formula & space group & method & result \\
\hline
TiGdO3 & Pnma & r2SCAN+U shifted to the HSE06 gap & theoretical onset above band gap 0.23 eV; onset of direct absorption at 10 per μm 2.39 eV; direct absorption at 589 nm 0.0070 per μm; efficiency of an ideal solar cell 0.5 μm thick by direct absorption 14.6 % \\
GaZnPdSr & R3m & r2SCAN meta-GGA & electrons per atom (filled shells, Ga 4p) 3.0; band centre from the Fermi level (filled shells, Ga 4p) -2.11 eV \\
SrAgKCl4 & P2_1/m & r2SCAN+rVV10 & nearest neighbours (Ag–Cl) 2.45 Å; nearest neighbours (Sr–Cl) 2.90 Å; nearest neighbours (K–Cl) 3.00 Å \\
Ti5TaFe6 & Cmmm & r2SCAN meta-GGA & elastic constant (C11) 254 GPa; elastic constant (C12) 85.2 GPa; elastic constant (C13) 75.8 GPa; elastic constant (C22) 254 GPa; elastic constant (C23) 76.3 GPa; elastic constant (C33) 269 GPa \\